Calculated properties

r2SCAN+rVV10 gives a surface Hf atom (bonded to 6 O, and to N of the adsorbate; 1.3 Å below the adsorbate-free surface's top heavy atom; one of 3 alike) beside the adsorbed product of the step ZrCp(NMe2)3 → Zr(C5H5)(NMe2)2* + NMe2* on bare monoclinic HfO2(-111) (coverage 0.76 per nm²) (remark: the product may have lower forms) a shortest bond length Hf-O of 2.09 Å, a longest bond length Hf-O of 2.24 Å and a bond length Hf-N (to the adsorbate) of 2.34 Å.

optB86b-vdW on r2SCAN geometries gives a cadmium dopant on a nitrogen site in hexagonal TaN in P-62m, hexagonal (remark: not checked against measurements; may not be converged with the cell's size) a solution energy (against bulk Cd and N2) of 11.43 eV.

transition-state theory with Eckart tunneling on PW6B95-D3(BJ)//ωB97X-D3(BJ) predicts that the gas-phase ligand exchange PtF6 + BCl3 → PtClF5 + BCl2F (remark: not checked against measurements; in ωB97M-V at 300 °C it's limited by collisions, so only an upper bound; overstated, as the saddle lies below the reactants; strong spin-orbit coupling is left out) has a log10 of the rate constant in cm³ molecule⁻¹ s⁻¹ (100 °C, high-pressure limit) of -9.6, a log10 of the rate constant in cm³ molecule⁻¹ s⁻¹ (200 °C, high-pressure limit) of -9.6, a log10 of the rate constant in cm³ molecule⁻¹ s⁻¹ (300 °C, high-pressure limit) of -9.5 and a log10 of the rate constant in cm³ molecule⁻¹ s⁻¹ (400 °C, high-pressure limit) of -9.5.

PBEsol at r2SCAN's lattice predicts that a pair made of a silicon dopant on an yttrium site and an oxygen self-interstitial in cubic Y2O3 in Ia-3, cubic (charge -1, C1 symmetry, local vibrational mode: the highest of 5 found about its light atoms, mainly a stretch of Si-O) (remark: its lab check passed, but had no case like this) has a harmonic wavenumber of 904 cm-1.

r2SCAN + one-dimensional multiphonon theory with HSE06 coupling predicts that the tantalum interstitial in α-GaN (total spin moment of 1 μB in the +4 charge state and 0 μB in the +3 charge state, with a metastable structure in the +3 charge state) (remark: the same atoms are lower as another defect; the repulsion is overstated; such values missed their lab check badly, and real capture can be far faster) has a direct multiphonon capture cross-section at 300 K (hole capture at charge +3) of 5.6e-23 cm².

HSE06 gives a pair made of a boron dopant on a magnesium site and a nitrogen dopant on an oxygen site in cubic MgO in Fm-3m, cubic (charge +1, spin 1/2, about Cs symmetry, nucleus: Mg with 5 O at 1.99 to 2.18 Å, 1 N at 2.23 Å and 1 B at 2.46 Å, 2.23 Å from the atom with the most spin, mean of 2 alike) (remark: this charge is never the stable one; the isotropic part lacks core polarization) a principal ²⁵Mg hyperfine value (smallest in size) of -0.61 MHz, a principal ²⁵Mg hyperfine value (middle in size) of 1.74 MHz and a principal ²⁵Mg hyperfine value (largest in size) of 1.75 MHz.

r2SCAN on HSE06 geometries gives Mo on Zn's site in wurtzite ZnO in P63mc (charge +3, spin 1/2, about Cs symmetry, nucleus: O with 4 Zn at 1.94 to 1.98 Å, 4.02 Å from the atom with the most spin, mean of 2 alike) a net spin on the atom (in its Voronoi cell) of 0.003 electrons.

r2SCAN on HSE06 geometries gives W on Hf's site next to a vacancy of Hf in HfZrO4 in Pc (polar orthorhombic phase, Hf and Zr in alternate (001) planes, charge -3, spin 1/2, about C1 symmetry, nucleus: Zr with 7 O at 2.04 to 2.27 Å, 3.49 Å from the atom with the most spin) a net spin on the atom (in its Voronoi cell) of 0.005 electrons.

r2SCAN gives a Zn atom (bonded to 6 O; to 4 O without the defect; 3.74 Å from the defect) at an O vacancy with one H 3.2 Å away (charge -1; as H on metal; the missing O was bonded to 4 Zn; the metals nearest to the vacant site are Zn at 1.5 Å, Zn at 1.6 Å, Zn at 2.0 Å, Zn at 2.7 Å and Zn at 3.2 Å) in amorphous oxide of In and Zn in the atomic ratio 1:3 (remark: not checked against measurements; a learned potential made the glass; it may ionize in a larger cell; metals trap two of the electrons, and in HSE06 such forms are almost never as stable as charge +1; without the cell's charged background, about 0.2 eV higher per unit of positive charge; with the core hole its sign may differ) an initial-state Zn 1s binding-energy shift (relative to its element's mean in the defect-free film) of -0.32 eV and an initial-state Zn 1s binding-energy shift (relative to the same atom without the defect) of -0.30 eV.

harmonic transition-state theory on rev-vdW-DF2 predicts that the reaction Ir(MeCp)(cod)* + O* → Ir(cyclo[C(CH2)CHCHCHCH])(cod)* + OH* on Ir(111) precovered with 7.4 O per nm² (1.61 nm² cell, cod: 1,5-cyclooctadiene) (remark: this method missed its lab check on clean surfaces' barriers; includes a transfer of charge that depends on the cell, and is probably overstated; the barrier may be too high, as the path starts above the reactants' lowest state; may be too fast, as any rise to the separated fragments isn't counted) has a log10 of the forward rate constant in s⁻¹ (200 °C, per site at unit coverages) of 2.6, a log10 of the forward rate constant in s⁻¹ (300 °C, per site at unit coverages) of 4.3 and a log10 of the forward rate constant in s⁻¹ (400 °C, per site at unit coverages) of 5.6.

harmonic transition-state theory on RPBE//rev-vdW-DF2 predicts that the reaction MoO2Br2* → MoOBr2* + O* on Si-terminated Mo3Si(110) precovered with 7.4 Cl per nm² (1.35 nm² cell) (remark: the layer rearranges into a higher form than its reference, and a lower one may exist; the saddle has no imaginary mode on a rigid slab; may be too fast, as any rise to the separated fragments isn't counted) has a log10 of the forward rate constant in s⁻¹ (200 °C) of -9.9, a log10 of the forward rate constant in s⁻¹ (300 °C) of -6.1 and a log10 of the forward rate constant in s⁻¹ (400 °C) of -3.5.

r2SCAN+rVV10 predicts that the etch step (*Ge)2(*GeH)Ge(SH) + HF(g) + H2O(g) → (*Ge)2(*GeH)GeF + H2O(g) + H2S(g) (HF replacing SH, with H2O as the proton's relay) on Ge(100)-(2×1), with one SH and one H on each dimer, and every SH on the same side of the row (at a site where one Ge atom starts bonded to S at 2.26, Ge at 2.45, Ge at 2.46, Ge at 2.50 Å, 1.28 nm² cell) (remark: this method missed its lab check on barriers) has an activation barrier (from the adsorbed state) of 1.09 eV, a transition-state energy (relative to the separated reactants) of -0.07 eV, a reverse barrier (from the adsorbed products) of 0.09 eV and an overall barrier (largest rise from any state to a later one, desorption included) of 1.35 eV.

r2SCAN+rVV10 gives the reaction Mn* + 2 Cl* + 2 THF(g) → Mn vacancy + MnCl2(THF)2(g) at a top Mn atom (originally bonded to 5 Cl) on MnCl2(10-14) (1.58 nm² cell) (remark: not checked against measurements) an overall reaction energy per atom removed of 0.86 eV.

HSE06 on r2SCAN geometries predicts that an O atom (bonded to 1 Ga and 2 Zn; 2.72 Å from the defect) at interstitial H (charge -1; as H on metal; nearest metals Zn at 1.7 Å, Zn at 1.7 Å, Ga at 3.1 Å, Ga at 3.2 Å and Ga at 3.4 Å) in amorphous oxide of Ga and Zn in the atomic ratio 1:1 (remark: such values missed their lab check; a learned potential made the glass; usually not the lowest form at this charge) has a quadrupole coupling C_Q of ¹⁷O of 4.65 MHz.

harmonic transition-state theory on optB88-vdW//rev-vdW-DF2 gives the surface reaction TiCl4* → TiCl3* + Cl* on the silicon-terminated (111) face of C54-phase TiSi2 at an initial N(CH3)2 coverage of 3.7 per nm² (lateral cell area: 1.36 nm²) (remark: the same calculation in rev-vdW-DF2 missed its lab check on clean surfaces' barriers; the surface itself rearranges; the layer rearranges into a higher form than its reference, and a lower one may exist; may be too fast, as any rise to the separated fragments isn't counted) a log10 of the forward rate constant in s⁻¹ (200 °C) of -2.4, a log10 of the forward rate constant in s⁻¹ (300 °C) of -0.1, a log10 of the forward rate constant in s⁻¹ (400 °C) of 1.5 and a log10 of the reaction probability per collision from the gas (300 °C, if the layer doesn't block it) of -8.3.

HSE06+rVV10 on r2SCAN+rVV10 geometries gives one vanadium atom on an unsupported GaSe monolayer with one selenium vacancy on the upper side (relaxed adsorption geometry, approach from above, periodic sheet of 63 atoms) a highest filled level relative to the vacuum (on the atom's side) of -5.26 eV and a lowest empty level relative to the vacuum (on the atom's side) of -3.82 eV.

PBEsol on HSE06 geometries gives a pair made of a chlorine dopant on a carbon site and a phosphorus dopant on a carbon site in 4H-SiC (4H polytype, charge -1, spin 1/2, on the hexagonal site of C and the quasi-cubic site of C, about C1 symmetry, nucleus: Si with 3 C at 1.83 to 1.84 Å and 1 Cl at 2.38 Å, with the most spin) (remark: probably depends on the cell's size) a net spin on the atom (in its Voronoi cell) of 0.189 electrons.

PBEsol on rescaled r2SCAN geometries gives an isolated 0.42 nm thick (100) slab of orthorhombic Cu3Al in Pmmn, orthorhombic (setting with b longer than a, 2-atomic-layer film) a density of states at the Fermi level of 0.428 states/(eV atom).

harmonic transition-state theory on RPBE//rev-vdW-DF2 gives the reaction W(C6H6)2* + O* → W(C6H6)* + cyclo[CH(O)CHCHCHCHCH]* on W(110) (remark: only an estimate, as no saddle converged) a log10 of the forward rate constant in s⁻¹ (200 °C, per site at unit coverages) of -9.8, a log10 of the forward rate constant in s⁻¹ (300 °C, per site at unit coverages) of -5.9 and a log10 of the forward rate constant in s⁻¹ (400 °C, per site at unit coverages) of -3.2.

B3LYP-D4/C-PCM gives the third transition state in the aqueous oxidation of the In-P bond of In(OH)2(H2O)-PH2 (a cluster model of InP) by H2O2 with H3O⁺ (3 further explicit waters, etchant at 1 mol/L, its parts already together, multistep oxidation; at this point: In-O forms and In-P breaks) a In-P distance (bond to the leaving group) of 3.110 Å, a magnitude of the imaginary frequency of 60 cm-1, a In-O distance (forming bond) of 2.435 Å and an angle between the forming bond and the bond to the leaving group of 71 degrees.

binary-encounter-Bethe (BEB) theory on G0W0 levels//ωB97X-D3(BJ) gives gaseous ClCN (name: cyanogen chloride) (remark: not checked against measurements) a total electron-impact ionization cross section at 200 eV of 4.91 Å², a total electron-impact ionization cross section at 500 eV of 2.92 Å² and a total electron-impact ionization cross section at 1000 eV of 1.78 Å².

ωB97M-V//r2SCAN+rVV10 gives the ligand transfer F* + SiCl4 → Cl* + SiFCl3, which hands Cl to a top In atom (originally bonded to 6 F; already with 2 Cl in place of as many F) on InF3 (01-12) (A = 1.17 nm² per surface cell) (remark: not checked against measurements; a state may be metastable) a reaction energy (from the separated reactants to the separated products, in the surface's lowest form found) of -0.48 eV.

transition-state theory on r2SCAN+rVV10 gives the etch step (*Si)2SiBr2 + HCl(g) → (*Si)SiBr2Cl + *SiH (HCl breaking the Si-Si back bond; once the site has reacted with 1 Br2) on Br/Si(100)-(2×1) with Br-Si-Si-Br dimers (1.18 nm² slab model) (remark: this method missed its lab check on barriers; a barrierless path may exist; a lower path may exist; includes the strain of a crowded layer; one ligand starts as a bridge to another atom) a log10 of the rate of crossing the barrier in s⁻¹ (from the gas at 1 Torr, per free site, 25 °C) of -29.1, a log10 of the rate of crossing the barrier in s⁻¹ (from the gas at 1 Torr, per free site, 250 °C) of -15.6, a log10 of the rate of crossing the barrier in s⁻¹ (from the gas at 1 Torr, per free site, 600 °C) of -8.4, a log10 of the rate constant of crossing the barrier in s⁻¹ (from the adsorbed state, 25 °C) of -23.1 and a log10 of the rate constant of crossing the barrier in s⁻¹ (from the adsorbed state, 250 °C) of -8.4.

rev-vdW-DF2 gives an ordered monolayer of the phosphonic acid C18H39O3P (R-PO(OH)2 → RPO3H* + H*, R = octadecyl, H* on a surface anion) on bare tetragonal SrTiO3(001), TiO2-ended (3.3 molecules per nm², 1 per cell) (remark: not checked against measurements) a reaction energy per molecule (from the uncoated surface and the gas, negative if favourable) of -4.57 eV and a reaction energy per area (from the uncoated surface and the gas, negative if favourable) of -15.1 eV/nm².

transition-state theory on rev-vdW-DF2//r2SCAN+rVV10 predicts that the reaction O-InMe2* + H2Se → O-InMe(SeH)* + CH4 (co-reactant's ligand exchange; following O-H* + InMe3 → O-InMe2* + CH4; the grafted In is bonded to one O and one OH of the surface) on α-cristobalite SiO2(101) with 4.9 single silanols per nm² (1.63 nm² cell) (remark: r2SCAN+rVV10 missed its lab check on barriers) has a log10 of the rate constant of crossing the barrier in s⁻¹ (from the adsorbed state, 300 °C) of 4.9 and a log10 of the rate constant of crossing the barrier in s⁻¹ (from the adsorbed state, 400 °C) of 5.8.

ωB97X-D3(BJ) gives the transition state for the gas-phase protolysis reaction MoOCl4 + PH3 → MoO(PH2)Cl3 + HCl (on the singlet potential energy surface) a magnitude of the imaginary frequency of 992 cm-1 and a total Hirshfeld charge on the first reactant's atoms of -0.15 e.

r2SCAN gives an additional iron atom in the amorphous Al2O3 matrix (total charge +3, E_F halfway between the band edges, sample mean over cells with the metal at each cell's lowest-energy site) (remark: not checked against measurements; a learned potential made the glass; the glass settled further in some cells) a solution energy (against bulk Fe) of 2.64 eV and a solution energy (against a free Fe atom) of -1.98 eV.

RPBE predicts that W diffusion along the Σ3(111)[1-10] symmetric tilt GB in fcc Rh (remark: the same calculation in r2SCAN missed its lab check) has an energy of the substitutional W above the most stable state of W there of 0.00 eV and an energy of the pair of substitutional W and a vacancy on Rh sites above the most stable state of W there of 1.38 eV.

PW6B95-D3(BJ)//ωB97X-D3(BJ) predicts that the gas-phase reaction V(N(CH3)2)4 + Si2H6 → VH(N(CH3)2)3 + CH3N(CH3)SiH2SiH3 (remark: not checked against measurements; the saddle lies below the separated products) has an activation enthalpy at 298 K (from separated reactants, doublet path) of 36.7 kJ/mol.

r2SCAN on HSE06 geometries predicts that a pair made of a magnesium dopant on a zirconium site and an yttrium dopant on a zirconium site in monoclinic ZrO2 (charge 0, spin 1/2, about C1 symmetry, nucleus: O with 3 Zr at 2.06 to 2.16 Å, 3.33 Å from the atom with the most spin) has a quadrupole coupling eQVzz/h of ¹⁷O of 0.89 MHz and a net spin on the atom (in its Voronoi cell) of 0.091 electrons.

r2SCAN on r2SCAN+rVV10 geometries gives a C atom (bonded to O and Ru, and to 2 Co of the surface) of intact adsorbed tricarbonyl(1,3-cyclohexadiene)ruthenium on pristine cobalt (0001) substrate (adsorbed at a surface density of 1.19 × 10¹⁴ per cm²) a Bader charge of C (ground state) of 0.45 e, a Bader charge of C (with the core hole, counting its charge) of -0.25 e and an adsorbate's gain of Bader electrons with the core hole (which overstates the charge transfer) of 1.08.

LAK on r2SCAN geometries predicts that a Ga atom (bonded to 4 O; 3.32 Å from the defect) at interstitial H (charge -1; as a hydroxyl; nearest metals In at 2.4 Å, In at 2.5 Å, In at 2.5 Å, In at 2.9 Å and Ga at 3.2 Å) in amorphous oxide of In and Ga in the atomic ratio 2:1 (remark: such values missed their lab check; a learned potential made the glass; it may ionize in a larger cell; metals trap two of the electrons, and in HSE06 such forms are almost never as stable as charge +1; includes a lasting rearrangement of the glass) has a quadrupole coupling C_Q of ⁷¹Ga of 20.7 MHz.